[rev-vdW-DF2] unfunctionalized GaN(10-10), ordered monolayer of the sulfonic acid C6H6O3S (R-SO3H → RSO3* + H*, R = phenyl, H* on a surface anion), 1-molecule cell, 3.04 molecules/nm²: mean number of bonds to the surface = 2 per molecule, mean bond length from the molecule's O to the surface's Ga = 2.00 Å
[rev-vdW-DF2] bare RuAl(110), ordered monolayer of the sulfonic acid C6H6O3S (R-SO3H → RSO3* + ½ H2, R = phenyl), 3.19 molecules per nm², 2 per cell (remark: r2SCAN+rVV10's magnetism here may be an artefact; a ring has leant over, and binds through its carbons): mean number of bonds to the surface = 6.5 per molecule, mean bond length from the molecule's O to the surface's Al = 1.99 Å, mean bond length from the molecule's C to the surface's Ru = 2.28 Å, mean bond length from the molecule's O to the surface's Ru = 2.26 Å, mean bond length from the molecule's C to the surface's Al = 2.40 Å
[rev-vdW-DF2] unmodified tantalum (110), ordered monolayer of the alkyne C8H6 (R-C≡CH → RCC* + ½ H2, R = phenyl), 2-molecule cell, 4.35 molecules/nm²: mean number of bonds to the surface = 6 per molecule, mean bond length from the molecule's C to the surface's Ta = 2.24 Å
[rev-vdW-DF2] unmodified ruthenium (0001), ordered monolayer of the carboxylic acid C8H8O2 (R-COOH → RCOO* + ½ H2, R = benzyl), 1-molecule cell, 3.17 molecules/nm²: mean number of bonds to the surface = 2 per molecule, mean bond length from the molecule's O to the surface's Ru = 2.09 Å
[rev-vdW-DF2] fully OH-capped 4H-SiC(0001) surface, one OH per topmost Si, ordered monolayer of the aminosilane C10H17NSi (O-H* + R-SiMe2(NMe2) → O-SiMe2R* + HNMe2, R = phenyl), 1-molecule cell, 2.04 molecules/nm² (remark: on the hexagonally stacked one of this polytype's two terraces; the reference surface relaxed to a lower form): mean number of bonds to the surface = 1 per molecule, bond length from the molecule's Si to the surface's O = 1.67 Å
[rev-vdW-DF2] unfunctionalized TiN(100), ordered monolayer of the thiol C6HF5S (R-SH → RS* + ½ H2, R = pentafluorophenyl), 1-molecule cell, 2.8 molecules/nm²: mean number of bonds to the surface = 3 per molecule, mean bond length from the molecule's S to the surface's Ti = 2.65 Å, bond length from the molecule's F to the surface's Ti = 2.62 Å